DFT results

YZr₂Al [P4/mmm, #123] was studied in optPBE-vdW, where its lowest optical-branch frequency at the BZ center (negative for an imaginary mode) equals 132.2 cm⁻¹.